Calculated properties

| Crystal | Symmetry | Case | Functional | Remark | Result |
|---|---|---|---|---|---|
| silicon (100) surface in the 2×1 reconstruction with one fluorine atom at each end of every dimer | - | etch step (*Si)2(*SiF)Si• + SF4(g) → (*Si)2(*SiF)SiF + SF3(g) (the dangling bond taking F from SF4), 1.18 nm² cell | rev-vdW-DF2//r²SCAN+rVV10 | not checked against measurements; a structure isn't fully relaxed | overall reaction energy (isolated reactants to isolated products) -1.62 eV; desorption energy of the gas-phase product 0.13 eV |
| gas-phase formation of Sn(CH₃)₃Cl and SiH₂ClCH₃ from Sn(CH₃)₄ and SiH₂Cl₂ via ligand exchange | - | - | PBE0-D3(BJ)//ωB97X-D3(BJ) | not checked against measurements; part of the path wasn't followed, so the barrier may be higher | H(TS) − H(separated reactants) at 298 K on the singlet (S = 0) surface 136.3 kJ mol⁻¹ |
| O interstitial (O_i) near the interface, m-HfO₂(001) on a-SiO₂ | - | 6.3 Å into the monoclinic HfO2 from interface 1, bonded to 3 Hf + 1 O at charge +2, bonded to 3 Hf at charge -2 | HISS | one site in one model; the defect moves or rebonds away from this site; its depth differs with its charge; the same calculation in HSE06 missed its lab check | effective electron correlation energy, U_eff, of the defect in charge state -1 -0.75 eV |
| slab model of the orthorhombic Pca21 ZrO₂ (111) surface (free-standing, 6 cation layers) | - | polar axis c, with 1 × (OH⁻ added on the positive face and H⁺ added on the negative face), doped with 2 Y for Zr and 1 O vacancy per 46 Å² cell, dopants in the outermost cation layer at the polarization's positive face | one-shot HSE06 on r²SCAN+rVV10 orbitals and geometries | the same calculation in r2SCAN+rVV10 missed its lab check; includes a lasting rearrangement of the host | segregation energy ΔE_seg (zero for Y at the film centre, negative = more stable) -1.069 eV per Y |
| short-circuited TaN(111)/Hf₀.₅Zr₀.₅O₂(001)/TaN(111) capacitor with a polar Pca2_1 film and Ta-terminated electrodes | - | 8 cation planes thick, ordered alloy, rock-salt TaN strained to fit the film, abrupt single-domain model, polarization counted from cubic fluorite, with 1/2 O removed for each outermost cation at its top interface, polarized toward the top interface | HSE06 band edges on the r²SCAN+rVV10 line-up | this method missed its lab check; an electrode reconstructed | n-type Schottky barrier with polarisation pointing away from the interface 1.39 eV; Φ_n (P pointing toward the interface) 0.99 eV; hole barrier Φ_h at the interface with negative bound polarization charge 4.37 eV; Schottky barrier for holes Φ_Bp (P toward the contact) 4.77 eV |
| amorphous In-Zn-O with In:Zn = 1:1 | - | O atom (bonded to 2 In and 2 Zn at 1.97 to 2.24 Å), defect-free, quenched sample 7 | r²SCAN with semicore states | such values missed their lab check; a learned potential made the glass | C_Q(¹⁷O) -2.11 MHz |
| amorphous Al₂O₃ with 7.2 OH groups/nm² | - | C atom (bonded to 2 H, O and C; one of 4 alike) of intact adsorbed Si(OEt)4, coverage 0.45 per nm² | r²SCAN on r²SCAN+rVV10 geometries | one small patch, and a learned potential made the glass; the surface is metastable, as it has a lower form | Bader charge on C in the ground state 0.47 e; QTAIM charge of C in the presence of the core hole, including the hole's charge -0.64 e; Bader electrons gained by the adsorbate upon core-hole creation (overestimates the charge transfer) 0.09; peak-to-peak variation of the initial-state carbon 1s shift among like atoms 0.46 eV |
| gaseous Mo(CO)5(PF3) | - | name: pentacarbonyl(trifluorophosphine)molybdenum | G0W0@ωB97X-D3(BJ)//ωB97X-D3(BJ) | not checked against measurements | IE of occupied level 19, numbered from the top with degenerate levels merged 39.9 eV |
| amorphous In-Ga-Zn oxide (In:Ga:Zn = 2:3:1) | - | metal with the most spin at an O vacancy (charge +1) | LAK on r²SCAN geometries | not checked against measurements; a learned potential made the glass; the isotropic part lacks core polarization; such forms are almost never the stable ones; some sites may ionize in a larger cell | average ⁶⁹Ga A_iso over 18 sites where that is Ga 1906 MHz; isotropic ⁶⁹Ga hyperfine coupling, lowest of 18 sites where that is Ga 815 MHz |
| Q³ α-cristobalite SiO₂(101) surface (4.9 SiOH nm⁻²) | - | band of the O-H stretch of OH bonded to Si (one mode per cell) at the reacting site after the step Ge-O-H* + HfCl4 → Ge-O-HfCl3* + HCl (earlier: GeCl4 binds at O-H and loses Cl as HCl, then H2O replaces the grafted group's Cl with OH, releasing HCl (three times)), 1.6 nm² cell | rev-vdW-DF2 | the product may have lower forms | average length of the stretching bonds 0.973 Å |
| MgO | - | (Li_Mg + V_Mg) complex, charge -1, spin 1, about C2v symmetry, nucleus: Mg with 6 O at 2.03 to 2.15 Å, 2.1 Å from the atom with the most spin, mean of 2 alike | HSE06 | - | ²⁵Mg nuclear quadrupole coupling constant -2.41 MHz; η_EFG 0.43; net unpaired spin inside the atomic Voronoi polyhedron -0.005 electrons; net s-electron spin within the atom's projector augmented-wave sphere -0.001 electrons; local p-channel spin population (PAW-sphere projection) -0.002 electrons; d contribution to the site's PAW-sphere spin magnetisation -0.001 electrons |
| the reaction Ir(C2H4)2(acac)* → Ir(CH3C(O)CC(CH3)O)(C2H4)2* + H* on Ir(211) precovered with 7.7 NH per nm² | - | 1.82 nm² cell, acac: acetylacetonate | RPBE//rev-vdW-DF2 | the barrier may be far too high, as the path may not begin at the reactant's lowest pose; the reactant is unbound in this method, so this means little | reaction barrier measured from the adsorbed reactant 3.14 eV |
| AlAs | - | point defect V_Al, net spin 1 μB at charge -2 and 0 μB at charge -3 | HSE06 | from an extrapolated curve; such barriers missed their lab check, and real ones can be far lower | classical hole trapping barrier from configuration-coordinate potential energy curves, defect charge -3 before capture 1.48 eV |
| Ni2Si | Pnma | interstitial Ni | r²SCAN + transition-state theory with r²SCAN vibrations | this method missed its lab check on diffusion in compounds | log₁₀ of the defect's own diffusivity parallel to c (cm²/s, not multiplied by defect concentration) at 300 °C -4.4 |
| tetragonal ZrO₂:Y,W (P42/nmc, 6.25% Y and 3.12% W relative to all cations) | - | stress-free, one quasi-random Zr29Y2WO64 cell | r2SCAN | not checked against measurements | minimum pseudocubic lattice parameter 5.107 Å; second-longest pseudocubic lattice parameter 5.122 Å; long-axis lattice parameter of the pseudocubic cell 5.222 Å |
| vacancy-compensated K-doped Pca2₁ Hf₀.₅Zr₀.₅O₂, K on 6.25% of cation sites and vacancies on 4.69% of O sites | - | stress-free, one quasi-random Hf15Zr15K2O61 cell | LDA | not checked against measurements; a more distorted form of the stress-free polar phase is lower | a lattice parameter 5.216 Å; b 4.982 Å; c-axis lattice parameter 5.067 Å |
| S substituting for Si at the coincidence interface of tetragonal MoSi2(110) with N-terminated WC-type TaN(0001) | - | one solute atom per 0.71 nm², matched at 4:9 surface cells, rotated by 0.1°, TaN strained by 2.8% and 2.5% | r2SCAN | not checked against measurements; an idealized interface, with no sites tried inside the TaN; the fracture surfaces are metastable | E_seg,FS (substitutional site in bulk MoSi₂, solute on the MoSi₂ fracture surface, negative if favourable) -4.42 eV |
| Zr diffusion in fcc Cu (bulk) | - | - | PBEsol | the same calculation in r2SCAN missed its lab check | diffusion activation energy Q, including any defect formation 1.67 eV |
| a-InGaZnO (In:Ga:Zn = 1:3:2) | - | Ga atom (bonded to 5 O; 2.30 Å from the defect) at interstitial H (charge +1; as a hydroxyl; nearest metals Zn at 2.3 Å, Ga at 2.3 Å, Zn at 2.8 Å, Ga at 2.9 Å and Ga at 3.0 Å) | HSE06 on r²SCAN geometries | such values missed their lab check; a learned potential made the glass; includes a lasting rearrangement of the glass | C_Q(⁷¹Ga) -24.1 MHz |
| Mo | Im-3m | ordered S-for-Mo substitution (1 per 16 Mo sites), neutral Mo15S cell of symmetry P4mm, in tension along [100], other stresses relaxed | r2SCAN | the cell distorts with no load, and only one orientation of that was followed | separation of the neighboring molybdenum atoms pulled apart most under tensile loading to 0% strain 3.215 Å; separation of the neighboring molybdenum atoms pulled apart most under tensile loading to 1% strain 3.253 Å; separation of the neighboring molybdenum atoms pulled apart most under tensile loading to 2.5% strain 3.311 Å; separation of the neighboring molybdenum atoms pulled apart most under tensile loading to 5% strain 3.409 Å; separation of the neighboring molybdenum atoms pulled apart most under tensile loading to 7.5% strain 3.516 Å; separation of the neighboring molybdenum atoms pulled apart most under tensile loading to 10% strain 3.645 Å |
| 4-atom Sb nanocluster on the clean (10-10) face of wurtzite-type ZnO | - | lowest flat-lying form | r²SCAN+rVV10 | the flat form isn't level | smallest Sb-Sb separation within the cluster 2.85 Å; shortest adsorbate–O(surface) distance 2.05 Å; Q_Bader of the cluster 0.72 e; total Hirshfeld spin moment of the cluster 0.0 μB; binding energy of the cluster to the surface, relative to the free cluster in the same frozen geometry (positive if bound) 4.08 eV |
| H-decorated V_Ga near the interface of Al₀.₂₅Ga₀.₇₅N grown pseudomorphically on GaN(0001) | - | 4.2 Å into the Al0.25Ga0.75N from interface 1, the Ga face, (0001), of GaN against Al0.25Ga0.75N | HSE06 | one site in one model; this method missed its lab check | a_iso (14N, atom with the most spin, q = -1) 33.0 MHz |
| gaseous SiHBrI | - | name: bromoiodosilyl radical | G0W0@ωB97X-D3(BJ)//ωB97X-D3(BJ) | not checked against measurements | IE of occupied level 13, numbered from the top with degenerate levels merged 24.7 eV |
| the first intermediate in the aqueous cleavage of the Si-O bond of Si(OH)3-OB(OH)3⁻ (a cluster model of borosilicate glass) by HF with H3PO4 | - | 3 further explicit waters, etchant at 1 mol/L, its parts already together, associative path; at this point: adduct | ωB97M-V/SMD//B3LYP-D4 | - | Si–O(leaving group) Wiberg bond index 0.55; IAO charge on the central Si atom 1.91 e; intrinsic atomic orbital (IAO) charge of the departing oxygen -0.87 e; Wiberg index of the Si–F bond just formed 0.48 |
| SiH₃N(CH₃)₂(ads) → SiH₂N(CH₃)₂(ads) + H(ads) on Mo₃Si(110) (Si termination, O precoverage 16.3 nm⁻²) | - | 1.35 nm² cell | rev-vdW-DF2 | the surface itself rearranges; counts from the reactant's rearranged layer; the top may be too high, as its layer is in a higher form than the reactant's; the search may have missed a lower arrangement of the layer; may include a further rebuilding of the surface | Si–H distance in the transition state, breaking bond 1.92 Å; abs(ν_imag) at the TS, rigid slab 564 1/cm; net QTAIM charge on the adsorbate in the transition state -0.39 e; ZPE correction to the forward barrier -0.13 eV |
| slab model of the orthorhombic Pca21 HfO₂ (011) surface (free-standing, 8 cation layers) | - | polar axis c, with 3 × (O replaced by NH) on each face per 37 Å² cell | HSE06 on r²SCAN+rVV10 geometries | not checked against measurements; it may have no barrier to the lower form; sensitive to the arrangement of H; only metastable; the k-mesh can miss a band edge | ionization energy of the negative polar surface 5.09 eV; EA (negative polar face) 1.78 eV |
| a-InGaZnO (In:Ga:Zn = 1:3:6) | - | Zn atom (bonded to 4 O; 2.95 Å from the defect) at an O vacancy holding two H (charge 0; as two H on metals; the missing O was bonded to 3 In and 1 Zn; nearest metals Zn at 2.3 Å, In at 2.3 Å, In at 2.4 Å, In at 2.5 Å and In at 3.0 Å) | r2SCAN | not checked against measurements; a learned potential made the glass; with the core hole its sign may differ | Zn 1s binding energy shift in the initial-state approximation, relative to the Zn mean in the pristine film 0.15 eV; initial-state Zn 1s core-level binding energy shift relative to the same atom in the defect-free structure 0.01 eV |
| fluorinated anatase TiO2(101), with 10.3 F per nm² | - | reaction Ti* + 4 F* + 3 HCOOH(g) → Ti vacancy + TiF(HCOO)3(g) + 3 HF(g) at a top Ti atom (originally bonded to 4 O and 2 F), 1.16 nm² cell | r²SCAN+rVV10 | this method missed its lab check on which materials etch | overall reaction energy per atom removed 4.61 eV |
| reaction SiCl3N(C(CH3)(NCH3))(CH3)* → Me-amd* + SiCl3* on Sc/Si-terminated ScSi(010) (axes c < a < b) | - | Me-amd: N,N'-dimethylacetamidinate | harmonic transition-state theory on r²SCAN+rVV10//rev-vdW-DF2 | the same calculation in rev-vdW-DF2 missed its lab check on barriers; only an estimate, as no saddle converged; a reactant or product has no intact minimum | log10 of the reverse rate coefficient in s⁻¹ per surface site at 300 °C, for unit coverages of the reacting species -10.5 |
| the reaction Ru(CH2CHCH2)2(cod)* → Ru(cyclo[CCH2CH2CHCHCH2CH2CH])(CH2CHCH2)2* + H* on Ru(0001) precovered with 1.9 CH2CHCH2 per nm² | - | 1.59 nm² cell, cod: 1,5-cyclooctadiene | harmonic transition-state theory on RPBE//rev-vdW-DF2 | the barrier may be too high, as the path starts above the reactants' lowest state; any barrier to entering the layer is left out; may be too fast, as any rise to the separated fragments isn't counted | log10(reaction probability per collision from the gas) at 300 °C, site blocking by the layer ignored -30.1 |
| Ba,W-codoped polar orthorhombic HfO₂ (Pca2₁) with 3.12% Ba and 3.12% W on the cation sites | - | stress-free, one quasi-random Hf30BaWO64 cell, uniform polarization reversal with oxygen crossing the cation planes, through Pbcm | r²SCAN+rVV10 | not checked against measurements | polarization switching barrier 150.0 meV per formula unit; energy offset of the reversed-polarization state from the starting state, without dopant migration 1.0 meV per formula unit; P_sp (half the switching charge along c) 68.0 μC/cm² |
| transition state for gas-phase ligand exchange between TaF₅ and SiCl(CH₃)₃ to give TaClF₄ and SiF(CH₃)₃ | - | singlet path | ωB97X-D3(BJ) | - | length of the Ta-F bond being cleaved 2.03 Å; bond order (Mayer) of the Ta–F bond undergoing cleavage 0.54; length of the Si-Cl bond being cleaved 2.59 Å; bond order (Mayer) of the Si–Cl bond undergoing cleavage 0.41; r(Ta–Cl) for the bond being formed 2.45 Å; MBO(Ta···Cl) for the bond being formed 0.68 |